DFT results

Compound	System	Theory	Adsorption energy contribution from nonlocal vdW correlation [eV]
ClF3 adsorbate on the clean (111) surface of rhodium	coverage 1.01 per nm², reacted: split into Cl (on Rh) and 3 × F (on Rh), 3 Cl-F bonds opened	r²SCAN+rVV10	-0.43